First-principles data

At the LAK + Landauer transport level, the asymmetric 33.6° grain boundary (-2 -13 5)/(-3 -3 2) (Σ33) in L12 Zr3Al (remark: the same calculation in r2SCAN missed its lab check on pure metals' clean boundaries; a lower structure may exist; may depend on the cell's size) shows an area-specific resistance of 3.08 fΩ m², a mean probability of electron backscattering into the ($\bar{2}$ $\bar{1}$3 5) grain for incidence from that grain of 62.0 %, a mean probability of electron backscattering into the ($\bar{3}$ $\bar{3}$ 2) grain for incidence from that grain of 60.8 % and a G/A (Landauer) of 0.1994 ×10¹⁵ S/m².

According to r²SCAN + Landauer transport, the Σ5 (001) twist grain boundary in rock-salt HfN (remark: this method missed its lab check on pure metals' clean boundaries; may not be converged) has an area-specific resistance of 1.31 fΩ m², an average reflection probability R of 58.4 % and a G/A (Landauer) of 0.4447 ×10¹⁵ S/m².

At the LAK + Landauer transport level, the fcc Al(111) / B20 CoSi(001) junction (listed from the bottom up, matched at 15:5 surface cells, strained by up to 3%, each crystal's close-packed rows turned from the last one's by 3°) (remark: the same calculation in r2SCAN missed its lab check on sharp joins of pure metals; an idealized interface; sensitive to the cell, as the crystal has few channels) shows an area-specific resistance of 22.0 fΩ m², a mean reflection coefficient for electrons arriving from the bottom Al layer of 97.6 %, a mean R for electrons entering the interface from the upper CoSi of 49.2 % and a G/A (Landauer) of 0.03344 ×10¹⁵ S/m².

At the r²SCAN + Landauer transport level, the (32-53) twin boundary in WC-type TaN (remark: this method missed its lab check on pure metals' clean boundaries; a lower structure may exist; sensitive to the cell, as the crystal has few channels) shows an area-specific resistance of 44.9 fΩ m², an average reflection probability R of 59.1 % and a G/A (Landauer) of 0.01319 ×10¹⁵ S/m².

At the PBEsol + Landauer transport level, the (30$\bar{3}$4) symmetric tilt grain boundary about the [1$\bar{2}$10] axis in hcp Hf (remark: the same calculation in r2SCAN missed its lab check) shows an area-specific resistance of 2.84 fΩ m², an average reflection probability R of 60.8 % and a G/A (Landauer) of 0.2142 ×10¹⁵ S/m².

At the PBEsol + Landauer transport level, the fcc-Rh(111)/melt-quenched-Ta$_2$N/fcc-Rh(111) stack with a barrier of about 10 Å (lowest-energy configuration among 3 small samples, ordered bottom → top, parallel close-packed directions, leads aligned to each other) (remark: the same calculation in r2SCAN missed its lab check on sharp joins of pure metals; a learned potential made the glass; the film has at least partly crystallized) shows an area-specific resistance of 2.82 fΩ m², an average reflection probability R of 86.1 % and a G/A (Landauer) of 0.3053 ×10¹⁵ S/m².

At the r²SCAN + Landauer transport level, the Σ17 (223) twin boundary in B20 CoSi (remark: this method missed its lab check on pure metals' clean boundaries; a lower structure may exist; sensitive to the cell, as the crystal has few channels; may not be converged) shows an area-specific resistance of 49.5 fΩ m², an average reflection probability R of 76.9 % and a G/A (Landauer) of 0.01552 ×10¹⁵ S/m².